Computed values

At the ωB97M-V//ωB97X-D3(BJ) level, SiH(CH₃)₂(NH₂) + NH₃ → SiH(CH₃)(NH₂)₂ + CH₄ (gas-phase protonolysis) shows an Eckart tunnelling correction κ for the highest-energy TS at 100 °C of 3, an Eckart tunnelling correction κ for the highest-energy TS at 200 °C of 1.9, an Eckart tunnelling correction κ for the highest-energy TS at 300 °C of 1.5 and an Eckart tunnelling correction κ for the highest-energy TS at 400 °C of 1.3.
According to ωB97M-V//ωB97X-D3(BJ), the gas-phase formation of SiCl₂(CH₃)₂ and AlH(CH₃)₂ from SiHCl₂CH₃ and Al(CH₃)₃ via ligand exchange has an Eckart tunnelling correction κ for the highest-energy TS at 100 °C of 1, an Eckart tunnelling correction κ for the highest-energy TS at 200 °C of 1, an Eckart tunnelling correction κ for the highest-energy TS at 300 °C of 1 and an Eckart tunnelling correction κ for the highest-energy TS at 400 °C of 1.
At the ωB97M-V//ωB97X-D3(BJ) level, the gas-phase insertion Pt(MeCp)(CH3)3 + SiF2 → Pt(SiF2CH3)(MeCp)(CH3)2 shows an Eckart tunnelling correction κ for the highest-energy TS at 100 °C of 1, an Eckart tunnelling correction κ for the highest-energy TS at 200 °C of 1, an Eckart tunnelling correction κ for the highest-energy TS at 300 °C of 1 and an Eckart tunnelling correction κ for the highest-energy TS at 400 °C of 1.
At the ωB97M-V//ωB97X-D3(BJ) level, the gas-phase oxidative addition Ir(acac)(cod) + CH4 → IrH(acac)(CH3)(cod) (acac: acetylacetonate, cod: 1,5-cyclooctadiene) shows an Eckart tunnelling correction κ for the highest-energy TS at 100 °C of 1.8, an Eckart tunnelling correction κ for the highest-energy TS at 200 °C of 1.4, an Eckart tunnelling correction κ for the highest-energy TS at 300 °C of 1.3 and an Eckart tunnelling correction κ for the highest-energy TS at 400 °C of 1.2.
At the ωB97M-V//ωB97X-D3(BJ) level, SiH₃F + H₂ → SiH₄ + HF (gas-phase protonolysis) shows an Eckart tunnelling correction κ for the highest-energy TS at 100 °C of 2.7, an Eckart tunnelling correction κ for the highest-energy TS at 200 °C of 1.8, an Eckart tunnelling correction κ for the highest-energy TS at 300 °C of 1.5 and an Eckart tunnelling correction κ for the highest-energy TS at 400 °C of 1.3.
At the ωB97M-V//ωB97X-D3(BJ) level, the gas-phase protolysis SiH(CH3)3 + CH3C(O)OH → Si(CH3)3(OC(CH3)(O)) + H2 shows an Eckart tunnelling correction κ for the highest-energy TS at 100 °C of 1.6, an Eckart tunnelling correction κ for the highest-energy TS at 200 °C of 1.3, an Eckart tunnelling correction κ for the highest-energy TS at 300 °C of 1.2 and an Eckart tunnelling correction κ for the highest-energy TS at 400 °C of 1.1.
At the ωB97M-V//ωB97X-D3(BJ) level, the gas-phase abstraction Rh(MeCp)(chd) + OH → Rh(cyclo[CH2CHCHCHCHCH])(MeCp) + H2O (chd: 1,3-cyclohexadiene) shows an Eckart tunnelling correction κ for the highest-energy TS at 100 °C of 1, an Eckart tunnelling correction κ for the highest-energy TS at 200 °C of 1, an Eckart tunnelling correction κ for the highest-energy TS at 300 °C of 1 and an Eckart tunnelling correction κ for the highest-energy TS at 400 °C of 1.
According to ωB97M-V//ωB97X-D3(BJ), the gas-phase ligand exchange TiCpCl3 + SiH3N(CH3)2 → Ti(N(CH3)2)CpCl2 + SiH3Cl has an Eckart tunnelling correction κ for the highest-energy TS at 100 °C of 1, an Eckart tunnelling correction κ for the highest-energy TS at 200 °C of 1, an Eckart tunnelling correction κ for the highest-energy TS at 300 °C of 1 and an Eckart tunnelling correction κ for the highest-energy TS at 400 °C of 1.